First-principles data

| Compound | Space group | Method | Result |
|---|---|---|---|
| cubic TaNbCrRu | #216 | DFT (r2SCAN) | free-carrier plasma energy without interband screening 3.94 eV; lowest-energy plasmon 10.82 eV; plasmonic quality factor −ε1/ε2 at 633 nm 0.07; absorptance averaged over the solar spectrum in the opaque limit 37 %; visible light transmission (VLT) through a 10 nm film 10 %; average imaginary part of the interband relative permittivity (800–2500 nm) 41 |
| tetragonal Ru2MoAl | #123 | DFT (r2SCAN) | Ru 4d contribution to N(EF) in states per eV per Ru atom 0.48; Mo 4d contribution to N(EF) in states per eV per Mo atom 1.03; Al 3p contribution to N(EF) in states per eV per Al atom 0.067 |
| HfP2S8 | C2/m | r2SCAN+rVV10 | intralayer electron effective mass 0.65 m_0; electron effective mass for density of states calculations 1.4 m_0; effective density of states in the conduction band at 300 K 4.2e+19 per cm³; energy separation between the two lowest conduction bands 0.88 eV; hole mass 1.4 m_0; in-plane hole effective mass 1.4 m_0 |
| rhombohedral Mn2CrVTe6 | #146 | r2SCAN+rVV10 | plasma frequency ωp 1.29 eV; root-mean-square Fermi velocity 2.31 ×10⁵ m/s; ρ0 × λ 79.4 ×10⁻¹⁶ Ω m²; plasma frequency along the direction where it is lowest 1.13 eV; Drude plasma energy (maximum over directions) 1.55 eV; ρλ along the most favorable axis 58.0 ×10⁻¹⁶ Ω m² |
| tetragonal Ba2TmO3F | #129 | DFT (r2SCAN) | hole effective mass in the ab plane 0.99 m_0 |
| monoclinic Mg2TaNb3N6 | #12 | DFT (r2SCAN) | nearest-neighbour bond length d(Mg–N) 2.12 Å; nearest-neighbour bond length d(Ta–N) 2.12 Å; nearest-neighbour bond length d(Nb–N) 2.15 Å |
| orthorhombic MgNi2Ge | #63 | DFT (r2SCAN) | mean atoms-in-molecules (AIM) charge on Mg 1.60 e; mean atoms-in-molecules (AIM) charge on Ni -0.65 e; mean atoms-in-molecules (AIM) charge on Ge -0.30 e |
| ScHfFeCo | F-43m | DFT (r2SCAN) | elastic stiffness C11 252 GPa; elastic stiffness C12 59.7 GPa; elastic stiffness C44 65.4 GPa |
| La6NiOs2Br3 | C2/m | r2SCAN+rVV10 | 5d-projected electron count per Os site in the occupied bands 7.1; normalized first moment of the occupied Os 5d projected density of states about EF -1.87 eV; 4p-projected electron count per Br site in the occupied bands 5.4; normalized first moment of the occupied Br 4p projected density of states about EF -5.42 eV |
| monoclinic WNi4Rh | #12 | DFT (r2SCAN) | theoretical electronic band gap Eg with SOC included 0.00 eV |
| tetragonal Ca2Pt3InGe4 | #115 | DFT (r2SCAN) | E_form -0.7 eV/atom |
| triclinic C22H30O4S2Si2 | #2 | hybrid DFT (HSE06) | theoretical direct band gap 3.25 eV; theoretical electronic band gap Eg with SOC included 3.25 eV |
| orthorhombic Ca3Au4Sn4 | #71 | DFT (r2SCAN) | Im ε_inter at ħω = 3 eV 13; Im ε_inter at ħω = 5 eV 5.7 |
| monoclinic TaNiIr | #12 | DFT (r2SCAN) | mean atoms-in-molecules (AIM) charge on Ta 1.53 e; mean atoms-in-molecules (AIM) charge on Ni -0.23 e; mean atoms-in-molecules (AIM) charge on Ir -1.30 e |
| cubic Mn2RhSn | - | DFT (r2SCAN) | Mn–Mn nearest-neighbor distance 2.74 Å; nearest-neighbour bond length d(Mn–Rh) 2.74 Å; nearest-neighbour bond length d(Mn–Sn) 2.74 Å |
| BaCu2BiSb | P4/nmm | r2SCAN+rVV10 | free-carrier plasma energy without interband screening 4.49 eV; lowest principal unscreened plasma frequency 2.26 eV; lowest-energy plasmon 11.95 eV; absorptance averaged over the solar spectrum in the opaque limit 49 %; visible light transmission (VLT) through a 10 nm film 30 %; energy width ΔE of the hyperbolic window 0.32 eV |